Formula & Space group & System & Functional & Remark & Result \\
\hline
monoclinic zirconium oxide & No. 14 & complex of substitutional Ge on the Zr site and substitutional Y on the Zr site (Ge_Zr–Y_Zr), charge 0, spin 1/2, about C1 symmetry, nucleus: O with 3 Zr at 2.12 to 2.18 Å and 1 O at 2.20 Å, with the most spin & HSE06 & a lower, rearranged state exists & Fermi contact hyperfine coupling a_iso of ¹⁷O -64.4 MHz; ¹⁷O anisotropic hfi parameter (A∥ − a)/2 -85.3 MHz; quadrupolar coupling constant χ of oxygen-17 -7.98 MHz; electric field gradient asymmetry parameter 0.17; N↑ − N↓ in the atom's Voronoi cell 0.527 electrons; PAW-sphere s spin population of the atom 0.011 electrons \\
HfSiO4 & I41/amd & B on Si's site next to Ti on Hf's site, charge 0, spin 1/2, about Cs symmetry, nucleus: O with 1 Si at 1.62 Å, 1 Hf at 2.09 Å and 1 Ti at 2.26 Å, 2.67 Å from the atom with the most spin, mean of 2 alike & r²SCAN on HSE06 geometries & a lower, rearranged state exists; in a test radical the isotropic part was over 25% off the all-electron value & Fermi contact hyperfine coupling a_iso of ¹⁷O -4.86 MHz; ¹⁷O anisotropic hfi parameter (A∥ − a)/2 -4.06 MHz \\
α-aluminium oxide & - & complex of substitutional Hf on the Al site and substitutional Zn on the Al site (Hf_Al–Zn_Al), charge -1, spin 1/2, about C1 symmetry, nucleus: O with 3 Al at 1.82 to 1.94 Å and 1 Hf at 2.08 Å, 2.08 Å from the atom with the most spin & PBEsol on HSE06 geometries & - & Fermi contact hyperfine coupling a_iso of ¹⁷O 2.09 MHz; ¹⁷O anisotropic hfi parameter (A∥ − a)/2 -4.87 MHz; quadrupolar coupling constant χ of oxygen-17 -2.46 MHz; N↑ − N↓ in the atom's Voronoi cell 0.064 electrons \\
m-hafnium dioxide & - & complex of substitutional Y on the Hf site and Cu at an interstitial site (Y_Hf–Cu_i), charge -1, spin 1/2, about C1 symmetry, nucleus: O with 1 Cu at 1.97 Å and 3 Hf at 2.12 to 2.16 Å, 1.97 Å from the atom with the most spin & PBEsol on HSE06 geometries & this charge is never the stable one & Fermi contact hyperfine coupling a_iso of ¹⁷O -25.7 MHz; ¹⁷O anisotropic hfi parameter (A∥ − a)/2 -11.8 MHz; quadrupolar coupling constant χ of oxygen-17 -2.04 MHz; N↑ − N↓ in the atom's Voronoi cell 0.074 electrons \\